Q: What does rev-vdW-DF2 give for the reaction Ru(C2H5)Cp(CO)2* + O* → Ru(CH3CH)Cp(CO)2* + OH* on Ru(0001) precovered with 5.0 O per nm² (slab cell with a surface area of 1.59 nm²)?
A: The C-H distance in the transition state (breaking bond) is 1.47 Å, the H-O distance in the transition state (forming bond) is 1.34 Å, the magnitude of the transition state's imaginary frequency (rigid slab) is 1437 cm-1, the net Bader charge on the adsorbate in the transition state is -1.33 e and the zero-point correction to the forward barrier is -0.20 eV.